Computed values

Task: estimate the r²SCAN+rVV10 result for Ag1 Ca2 O3 (space group #71).
Answer: enthalpy of formation -2.19 eV per atom